DFT results

Compound & Symmetry & Case & Method & Cell volume per atom [Å^3/atom] \\
\hline
tetragonal hafnium tungsten oxide HfWO4 & #123 & - & PBEsol & 10.2 \\
rhombohedral GeBiSbSe4 & #160 & (0001) biaxial strain, ε = +1.5% & LDA & 23.8 \\